Crystal, Space group, System, Theory, Remark, Result
rhombohedral AlCoF₆, R-3, -, PET-OMat-S (machine-learned potential), without LO-TO splitting, top zone-centre optical mode 629 cm⁻¹
cubic W₃Pt, Pm-3n, -, SevenNet-0 (machine-learned potential), -, V/N 16.0 Å³/atom
Ga2B4N5Sb, P3m1, -, HSE06 hybrid DFT, doubtful: it includes the strain energy of another functional's geometry, formation energy from the elements 0.32 eV atom⁻¹
tetragonal SiGeO₄, I-4, -, GLLB-SC, -, effective mass of electrons 0.62 m₀
hexagonal TlGaSSe, P6₃mc, +3.6% uniaxial strain along [11-20], r2SCAN+D3(BJ), -, theoretical band gap E_g 0.26 eV
trigonal Ga₂AlN₂P, P3m1, at 5 GPa, M06-SX, -, D(E) averaged from about 0.2 eV below to about 0.2 eV above E_F 0.031 states/eV per atom
tetragonal CeAsSb, P4/nmm, -, DFT (PBEsol), -, mass density 7.621 g/cc; mean nearest-neighbour (NN) spacing 2.910 Å; a-axis length 4.172 Å; c-axis lattice parameter 8.431 Å; ⟨d⟩ from the Ce site to its 9 NNs 3.117 Å
tetragonal Ta₄RuAu, P4/mmm, -, r2SCAN meta-GGA, -, V/N 17.3 Å³/atom
Al5N2P2Sb, R3m, -, DFT (PBEsol), -, V/N 17.1 Å³/atom
PbSnSeTe, P3m1, -, rVV10, -, V/N 37.7 Å³/atom
orthorhombic CaCuO₂, Cmmm, +1.5% uniaxial strain along [001], DFT (PBEsol), -, D(E) averaged from about 0.2 eV below to about 0.2 eV above E_F 0.269 states/eV per atom; E_strained − E_unstrained 1.462 meV per atom; uniaxial normal stress (compression negative) 2.707 GPa
full-Heusler MnCo₂Al, -, -, HSE12, doubtful, V/N 13.8 Å³/atom
orthorhombic RuIrO₄, Pmn2₁, +1.2% biaxial strain in the (001) plane, DFT-LDA, -, V/N 10.2 Å³/atom
monoclinic Al₅P₃As₂, C2, on the lattice of Ga5P3As2, r2SCAN meta-GGA, -, theoretical band gap E_g 1.82 eV
orthorhombic Mg₈SeTe₇, Pmm2, -, r2SCAN meta-GGA, -, bulk elastic modulus 39 GPa
tetragonal Na₄SeO₅, I4, on the lattice of Na4TeO5, DFT-LDA, -, theoretical band gap E_g 1.43 eV
trigonal B₄NP₂As, P3m1, -, r2SCAN meta-GGA, -, a-axis length 3.113 Å; c-axis lattice parameter 10.28 Å; mass density 3.735 g/cc; mean nearest-neighbour (NN) spacing 1.837 Å; smallest first-neighbour distance of phosphorus 1.917 Å; d_max from P to its first coordination shell 1.979 Å
monoclinic Ni₃In₂Te₂, C2/m, +1.5% biaxial strain in the (100) plane, r2SCAN+rVV10, -, D(E) averaged from about 0.2 eV below to about 0.2 eV above E_F 0.483 states/eV per atom
hexagonal Ni₅Cu, P-6m2, -1.5% biaxial strain in the (0001) plane, DFT-LDA, -, E_strained − E_unstrained 6.517 meV per atom; average in-plane stress (σ_xx + σ_yy)/2 (tensile > 0) -7.740 GPa
monoclinic Lu₂SSe₂, C2, -, HSE06 hybrid DFT, -, V/N 26.7 Å³/atom
ScAuGa, P-62m, -, optPBE-vdW, -, formation energy from the elements -0.73 eV atom⁻¹
tetragonal WCu₂Al, P4/mmm, -, AM05, without LO-TO splitting, top zone-centre optical mode 310 cm⁻¹
rhombohedral Hf₃ZrFe₈, R3m, -, PET-OMat-S (machine-learned potential), without LO-TO splitting, top zone-centre optical mode 337 cm⁻¹
monoclinic Ta₁₆AlGa, C2/m, at 2.5 GPa, DFT (PBEsol), -, D(E) averaged from about 0.4 eV below to about 0.4 eV above E_F 0.932 states/eV per atom
monoclinic Zr₂TiS₄Se₂, Cm, -, r2SCAN+D3(BJ), -, formation energy from the elements -1.66 eV atom⁻¹
AgH2OCl, Pmma, -, DFT-LDA, doubtful, hole effective mass (harmonic mean over directions) 1.017 m₀
SnAu, Pm-3m, -, RPA@r2SCAN, doubtful: it includes the strain energy of another functional's geometry, relative total energy (P63/mmc phase taken as zero) 130.0 meV per atom
orthorhombic PbMgLa₂O₅, Immm, on the lattice of BaMgLa2O5, PBEsol+D3, -, hole effective mass (harmonic mean over directions) 0.899 m₀
rhombohedral Mg₃La₂O₆, R3m, -, SevenNet-l3i5 (machine-learned potential), without LO-TO splitting, top zone-centre optical mode 665 cm⁻¹
tetragonal LuBiO₄, I4₁/amd, -, DFT (PBEsol), -, formation energy from the elements -1.88 eV atom⁻¹
V2WN3, P3, -, r2SCAN meta-GGA, -, V/N 9.8 Å³/atom
triclinic C₈H₂₆Al₂N₄, P-1, at 4.5 GPa, HSE06+D3, -, V/N 6.7 Å³/atom